## TiCoBi in F-43m
the relaxation of a second structure type (r2SCAN) results
change in DFT band gap on transformation to the PbFCl-type structure: -1.01 eV
volume change on transformation to the PbFCl-type structure: 3.7 %

## ThRhSb (thorium rhodium antimonide) in F-43m
the relaxation of a second structure type (r2SCAN) results
change in DFT band gap on transformation to the PbFCl-type structure: -0.91 eV
volume change on transformation to the PbFCl-type structure: -4.2 %